DFT results

[r²SCAN] Sc5Sb4Te in I4/m: density = 5.458 g/cm³, mean distance to the nearest neighbour = 2.914 Å, lattice constant a = 9.313 Å, lattice constant c = 5.889 Å, mean distance from Sb to its 6 nearest neighbours = 2.936 Å
[PBEsol] TiSnS3Se, neutral tin antisite on the titanium site (Sn_Ti) (next to 4 S and 2 Se) in a sheet, 36-atom cell (remark: doubtful): electron affinity = 5.58 eV
[MS-PBEl] Pd6SnSb2 in P-62m, (10-10) surface, 6.4 Å film (remark: doubtful: it includes the strain energy of another functional's geometry): surface energy = 1.08 J/m²
[PBEsol] Y6Si2SbTe3 in P-1: density of states within about 0.4 eV of the Fermi level = 0.250 states/eV per atom
[PET-OMat-S (machine-learned potential)] IrNi5 in C2/m, neutral nickel vacancy (V_Ni) (site 2 of 3), 36-atom cell, Ir-rich: formation energy = 1.52 eV
[rVV10] Nb2WSi2 in P4/mbm, (101)-oriented surface, 9.3 Å film (remark: doubtful: it includes the strain energy of another functional's geometry): surface energy = 2.50 J/m²
[SCAN+rVV10] HfSe2 in R-3m: formation energy = -1.46 eV per atom
[LDA] NiCu2Al in I4/mmm, (100) surface, 7.0 Å film: work function = 4.79 eV